Calculated properties

## Cu₂CoRuTi₄ in P4mm
PET-OMat-S (machine-learned potential) results
V/N: 14.2 Å³/atom

## Pt5GaBi in P4/mmm, As substituting for Bi, 1 in 4
TM results
N(E) within ~0.4 eV of E_F: 0.351 states/eV per atom

## GaFe₂Mn in Immm, (010) surface plane, 6.0 Å film
HSE06 results
remark: doubtful: it includes the strain energy of another functional's geometry
surface energy γ: 1.31 J/m^2

## SnSr₂BaN in P2/m, Rb substituting for Ba (Rb_Ba), 1 in 6
PBEsol results
unit-cell parameter a: 5.231 Å
b-axis length: 5.230 Å
lattice constant c: 5.322 Å
avg. dopant–NN distance (2 neighbors): 2.867 Å
ΔV_atom/V_atom: 0.351 %

## Mo₃S₅Te in Cm
MACE-MPA-0+D3(BJ) (machine-learned potential) results
bulk modulus K: 65 GPa

## ZrYGe in P4/nmm, (100) surface plane, 8.3 Å film
HSE06 results
calculated band gap: 0.00 eV

## zirconium disilicide (ZrSi₂) in C2/c, vanadium substituting for Zr, 1 in 10
r2SCAN+SOC results
remark: doubtful: it includes the strain energy of another functional's geometry
ΔE_sub: 1.96 eV

## Sn₂Al₂Sr₃ in Immm, (100) surface plane, 11.1 Å film
r2SCAN+SOC results
workfunction: 3.56 eV

## PbSnSSe in Cm, Bi substituting for Sn (5-fold site), 1 in 6
PBEsol results
calculated largest E_g near the Fermi energy: 0.405 eV
calculated E_LUMO − E_HOMO: 0.000 eV

## Cu₂MgBa₂ in P4/mbm, neutral vacancy on the Cu sublattice (V_Cu), 40-atom cell, from the pure elements
HSE06 results
remark: doubtful: it includes the strain energy of another functional's geometry
formation enthalpy: -0.01 eV

## Y₈Ge₅Sn in I-4
OFR2 results
N(E) within ~0.4 eV of E_F: 0.415 states/eV per atom

## Al₂In₂P₃As in P3m1, (11-20) surface plane, 4.0 Å film
sX-LDA results
ionisation energy: 6.14 eV

## Ga₅In₃P₆As₂ in R3m, neutral vacancy on the In sublattice (V_In) (site 1 of 3), 48-atom cell, from the pure elements
PBEsol results
formation enthalpy: 3.16 eV

## In₃PdIr₂Mg₃ in P-62m, (10-10) surface plane, 6.6 Å film
r2SCAN results
surface energy γ: 1.35 J/m^2

## CdZnCu₄O₈ in F-43m
SevenNet-l3i5 (machine-learned potential) results
formation energy per atom: -0.60 eV atom⁻¹

## CdGePAs in I2₁2₁2₁
MACE-MPA-0 (machine-learned potential) results
arithmetic mean of the Voigt and Reuss shear moduli: 20.73 GPa
Hill Young's modulus E_H: 55.73 GPa
Poisson's ratio (Voigt–Reuss–Hill average): 0.344
polycrystalline longitudinal sound velocity: 4.213 km s⁻¹
shear sound speed (polycrystalline): 2.055 km s⁻¹
elastic Debye temperature θ_D: 236.3 K

## Ni₂SrBa₃H₈ in Amm2
PBEsol results
electron effective mass: 0.62 m0

## Ag₂CaSrO₄ in P-1
N12-SX results
calculated band gap: 1.15 eV

## Zn₃Cu₄Mg in P4/mmm
BEEF-vdW results
N(E) within ~0.4 eV of E_F: 0.252 states/eV per atom

## Sn₂NiPd in P4mm
r2SCAN results
V/N: 17.9 Å³/atom

## Sr5Pd2In in Fmmm, Ba substituting for Sr (3-fold site), 1 in 20
r2SCAN+SOC results
N(E) within ~0.4 eV of E_F: 0.517 states/eV per atom

## AsS2 in C2, sheet, 1 layer
rVV10 results
hole effective mass m_h* harmonically averaged over directions: 0.475 m0

## Nb₂Hf₂CN₃ in P2/m, (110) surface plane, 13.3 Å film
PET-OMat-S (machine-learned potential) results
surface energy γ: 1.65 J/m^2

## BiLaCa₂O₆ in R-3
PBEsol results
C13: 65.81 GPa
C33: 152.8 GPa
C44: 55.59 GPa
Poisson's ratio (Voigt–Reuss–Hill average): 0.285